{"formula": "Ba2BiNbO6", "sg": "P4/mmm", "xc": "DFT-LDA", "remark": "doubtful: it includes the strain energy of another functional's geometry", "E_form [eV/atom]": -2.72}